Relaxed structures from a DFT study of C on O's site in MgO (Fm-3m)

They can include metastable forms, forms that only their symmetry keeps from distorting, and reference structures, such as a clean host or a free molecule. Many lattices were held, and may come from another functional. Learned potentials proposed many of the starting structures, and made any amorphous part.

A supercell with the defect (1 C, 39 Mg and 38 O atoms, charge +4), relaxed in r2SCAN:
78
Lattice="-6.3057 4.2038 -6.3057 4.2038 6.3057 -6.3057 6.3057 -4.2038 -6.3057" pbc="T T T"
Mg 2.111 4.238 -14.754
Mg 6.285 4.146 -14.663
O 4.197 4.164 -14.682
O 2.103 6.308 -14.715
Mg 4.169 6.313 -14.671
Mg 1.922 2.306 -12.802
O -0.008 2.075 -12.615
Mg 6.383 2.079 -12.598
O 8.384 2.099 -12.628
Mg 10.349 2.111 -12.614
Mg -0.035 4.224 -12.608
O 2.107 4.227 -12.618
O 6.256 4.151 -12.602
Mg 4.196 4.301 -12.598
O 0.002 6.264 -12.605
Mg 2.102 6.301 -12.619
Mg -0.007 8.24 -12.613
O 4.002 1.892 -12.372
C 3.12 1.015 -11.592
O 3.995 0.234 -10.712
O 2.343 1.896 -10.714
O -0.001 0.005 -10.532
Mg 6.403 0.008 -10.52
O 8.429 0.001 -10.518
O -2.118 2.097 -10.521
Mg -0.09 2.089 -10.523
O 6.33 2.1 -10.497
Mg 8.402 2.103 -10.5
Mg -2.095 4.194 -10.541
O 0.048 4.151 -10.524
O 4.211 4.242 -10.501
Mg 6.334 4.233 -10.528
Mg 2.127 4.293 -10.521
O -2.093 6.29 -10.529
Mg -0.007 6.271 -10.504
O 2.095 6.309 -10.501
Mg -2.128 8.371 -10.519
O -0.004 8.396 -10.533
Mg 1.924 -0.185 -10.289
Mg 4.395 2.3 -10.304
Mg -4.21 4.207 -8.582
Mg 6.252 -2.092 -8.456
Mg 0.058 4.183 -8.458
Mg -2.113 6.286 -8.51
O 4.17 -2.073 -8.446
O 2.097 -0.004 -8.366
O 6.273 -0.006 -8.442
Mg -2.113 2.071 -8.447
O 0.036 2.095 -8.444
O 4.213 2.105 -8.365
Mg 6.339 2.08 -8.376
O -2.129 4.201 -8.425
O 2.131 4.172 -8.445
O 6.308 4.249 -8.367
Mg 4.217 4.256 -8.364
O -4.202 6.279 -8.425
O -0.041 6.272 -8.379
Mg 2.086 6.305 -8.418
Mg 4.19 0.006 -8.307
Mg 2.123 2.095 -8.307
Mg -1.89 4.025 -6.497
Mg 4.169 -2.098 -6.315
O -0.013 0.022 -6.3
Mg 2.095 -0.005 -6.29
O 4.196 -0.02 -6.293
O -2.136 2.102 -6.31
Mg 0.04 2.072 -6.304
O 2.115 2.11 -6.292
Mg 4.202 2.088 -6.285
O 0.035 4.197 -6.312
Mg 2.118 4.192 -6.314
O 4.253 4.26 -6.296
Mg -0.005 0.027 -4.211
O 2.092 0.01 -4.245
Mg -2.127 2.02 -4.218
O -0.05 2.145 -4.22
Mg 2.101 2.108 -4.235
O 0.036 0.027 -2.063

A supercell with the defect (1 C, 39 Mg and 38 O atoms, charge +4), relaxed in HSE06:
78
Lattice="-6.3057 4.2038 -6.3057 4.2038 6.3057 -6.3057 6.3057 -4.2038 -6.3057" pbc="T T T"
Mg 2.111 4.237 -14.754
Mg 6.284 4.146 -14.663
O 4.197 4.163 -14.682
O 2.104 6.308 -14.714
Mg 4.169 6.313 -14.671
Mg 1.92 2.303 -12.803
O -0.009 2.075 -12.615
Mg 6.382 2.077 -12.597
O 8.384 2.099 -12.628
Mg 10.349 2.112 -12.613
O 6.254 4.149 -12.601
Mg -0.035 4.224 -12.608
O 2.108 4.226 -12.618
Mg 4.196 4.302 -12.597
O 0.003 6.264 -12.605
Mg 2.102 6.301 -12.619
Mg -0.006 8.241 -12.613
O 3.995 1.884 -12.364
C 3.126 1.021 -11.586
O 3.987 0.241 -10.721
O 2.351 1.888 -10.722
O -0.002 0.006 -10.532
Mg 6.404 0.008 -10.52
O 8.429 0.001 -10.518
O -2.119 2.097 -10.521
Mg -0.093 2.089 -10.523
O 6.332 2.1 -10.496
Mg 8.402 2.103 -10.5
O 0.05 4.15 -10.524
Mg -2.095 4.194 -10.541
O 4.212 4.245 -10.5
Mg 6.336 4.234 -10.528
Mg 2.128 4.293 -10.521
O -2.092 6.29 -10.53
Mg -0.007 6.27 -10.504
O 2.096 6.308 -10.501
Mg -2.129 8.371 -10.52
O -0.004 8.395 -10.534
Mg 1.922 -0.187 -10.291
Mg 4.398 2.305 -10.3
Mg -4.209 4.207 -8.582
Mg 6.251 -2.092 -8.456
Mg 0.059 4.182 -8.458
Mg -2.113 6.286 -8.513
O 4.169 -2.072 -8.447
O 2.097 -0.003 -8.367
O 6.272 -0.007 -8.442
Mg -2.113 2.071 -8.447
O 0.036 2.096 -8.445
O 4.214 2.106 -8.363
Mg 6.341 2.08 -8.374
O -2.129 4.201 -8.426
O 2.132 4.171 -8.446
Mg 4.218 4.258 -8.362
O 6.308 4.25 -8.366
O -4.202 6.279 -8.425
O -0.042 6.272 -8.378
Mg 2.086 6.305 -8.417
Mg 4.189 0.007 -8.307
Mg 2.124 2.095 -8.306
Mg -1.892 4.024 -6.499
Mg 4.169 -2.098 -6.316
O -0.012 0.023 -6.3
Mg 2.094 -0.005 -6.29
O 4.196 -0.02 -6.292
O -2.136 2.101 -6.31
Mg 0.04 2.072 -6.304
O 2.115 2.111 -6.292
Mg 4.202 2.089 -6.285
O 0.034 4.196 -6.312
Mg 2.118 4.192 -6.315
O 4.255 4.262 -6.296
Mg -0.005 0.027 -4.21
O 2.091 0.011 -4.245
Mg -2.128 2.018 -4.219
O -0.052 2.147 -4.221
Mg 2.1 2.108 -4.236
O 0.037 0.029 -2.062

A supercell with the defect (1 C, 39 Mg and 38 O atoms, charge +4), relaxed in PBEsol:
78
Lattice="-6.3057 4.2038 -6.3057 4.2038 6.3057 -6.3057 6.3057 -4.2038 -6.3057" pbc="T T T"
Mg 2.109 4.237 -14.754
Mg 6.285 4.147 -14.664
O 4.197 4.163 -14.682
O 2.104 6.307 -14.715
Mg 4.169 6.31 -14.671
Mg 1.918 2.299 -12.805
O -0.013 2.075 -12.616
Mg 6.379 2.078 -12.597
O 8.385 2.098 -12.629
Mg 10.359 2.111 -12.614
Mg -0.036 4.224 -12.61
O 2.107 4.225 -12.618
O 6.254 4.15 -12.601
Mg 4.195 4.297 -12.597
O 0.003 6.265 -12.604
Mg 2.102 6.301 -12.618
Mg -0.006 8.25 -12.613
O 4.002 1.892 -12.369
C 3.129 1.023 -11.584
O 3.995 0.237 -10.713
O 2.345 1.895 -10.715
O -0.005 0.005 -10.532
Mg 6.399 0.009 -10.521
O 8.428 0.001 -10.519
O -2.118 2.097 -10.522
Mg -0.088 2.089 -10.523
O 6.334 2.101 -10.496
Mg 8.403 2.102 -10.503
O 0.049 4.15 -10.524
Mg -2.096 4.194 -10.541
O 4.211 4.247 -10.5
Mg 6.336 4.236 -10.526
Mg 2.127 4.289 -10.522
O -2.093 6.29 -10.529
Mg -0.006 6.27 -10.504
O 2.096 6.308 -10.501
Mg -2.13 8.369 -10.518
O -0.003 8.392 -10.533
Mg 1.92 -0.189 -10.295
Mg 4.402 2.308 -10.297
Mg -4.209 4.207 -8.572
Mg 6.251 -2.092 -8.457
Mg 0.057 4.183 -8.457
Mg -2.113 6.286 -8.507
O 4.169 -2.071 -8.448
O 2.096 -0.004 -8.368
O 6.272 -0.006 -8.442
Mg -2.11 2.069 -8.449
O 0.036 2.095 -8.445
O 4.214 2.106 -8.362
Mg 6.342 2.083 -8.373
O -2.128 4.201 -8.429
O 2.132 4.171 -8.446
O 6.308 4.248 -8.368
Mg 4.216 4.257 -8.363
O -4.203 6.28 -8.428
O -0.042 6.272 -8.378
Mg 2.087 6.305 -8.417
Mg 4.189 0.007 -8.311
Mg 2.123 2.094 -8.311
Mg -1.896 4.022 -6.501
Mg 4.169 -2.099 -6.316
O -0.012 0.022 -6.299
Mg 2.094 -0.006 -6.29
O 4.195 -0.02 -6.293
O -2.135 2.098 -6.31
Mg 0.04 2.072 -6.305
O 2.115 2.11 -6.293
Mg 4.202 2.089 -6.284
O 0.033 4.197 -6.312
Mg 2.118 4.192 -6.315
O 4.253 4.26 -6.295
Mg -0.005 0.028 -4.21
O 2.092 0.011 -4.244
Mg -2.127 2.022 -4.219
O -0.052 2.147 -4.221
Mg 2.099 2.107 -4.235
O 0.035 0.028 -2.063

A supercell with the defect (1 C, 39 Mg and 38 O atoms, charge +4), relaxed in RPBE:
78
Lattice="-6.3057 4.2038 -6.3057 4.2038 6.3057 -6.3057 6.3057 -4.2038 -6.3057" pbc="T T T"
Mg 2.106 4.237 -14.753
Mg 6.286 4.148 -14.666
O 4.196 4.163 -14.682
O 2.104 6.307 -14.715
Mg 4.169 6.309 -14.672
Mg 1.918 2.298 -12.804
O -0.011 2.073 -12.616
Mg 6.375 2.079 -12.598
O 8.385 2.098 -12.629
Mg 10.365 2.11 -12.613
O 6.253 4.15 -12.602
Mg -0.037 4.223 -12.611
O 2.106 4.224 -12.618
Mg 4.194 4.294 -12.597
O 0.003 6.266 -12.604
Mg 2.101 6.302 -12.616
Mg -0.005 8.256 -12.612
O 4.007 1.898 -12.38
C 3.121 1.016 -11.591
O 4.001 0.227 -10.708
O 2.334 1.9 -10.709
O -0.002 0.005 -10.534
Mg 6.395 0.009 -10.521
O 8.428 0.001 -10.518
O -2.117 2.097 -10.522
Mg -0.083 2.089 -10.524
O 6.332 2.101 -10.498
Mg 8.404 2.102 -10.505
O 0.049 4.149 -10.524
Mg -2.095 4.194 -10.54
O 4.21 4.245 -10.501
Mg 6.335 4.236 -10.525
Mg 2.126 4.285 -10.521
O -2.092 6.29 -10.527
Mg -0.006 6.27 -10.503
O 2.096 6.309 -10.5
Mg -2.129 8.368 -10.516
O -0.002 8.393 -10.534
Mg 1.921 -0.189 -10.297
Mg 4.397 2.305 -10.301
Mg -4.209 4.206 -8.566
Mg 6.252 -2.092 -8.456
Mg 0.056 4.184 -8.456
Mg -2.114 6.287 -8.501
O 4.169 -2.071 -8.448
O 2.097 -0.004 -8.369
O 6.272 -0.006 -8.443
Mg -2.108 2.069 -8.449
O 0.036 2.095 -8.445
O 4.213 2.106 -8.364
Mg 6.341 2.085 -8.373
O -2.129 4.201 -8.426
O 2.132 4.17 -8.446
O 6.309 4.25 -8.365
Mg 4.216 4.256 -8.364
O -4.203 6.278 -8.426
O -0.043 6.272 -8.377
Mg 2.087 6.305 -8.416
Mg 4.189 0.007 -8.316
Mg 2.122 2.094 -8.316
Mg -1.897 4.023 -6.499
Mg 4.168 -2.1 -6.316
O -0.013 0.022 -6.3
Mg 2.095 -0.006 -6.29
O 4.195 -0.021 -6.294
O -2.137 2.1 -6.31
Mg 0.04 2.073 -6.306
O 2.116 2.111 -6.293
Mg 4.203 2.09 -6.284
O 0.033 4.198 -6.312
Mg 2.119 4.193 -6.315
O 4.257 4.262 -6.295
Mg -0.005 0.029 -4.209
O 2.091 0.011 -4.242
Mg -2.126 2.027 -4.219
O -0.052 2.148 -4.221
Mg 2.099 2.107 -4.234
O 0.038 0.028 -2.061
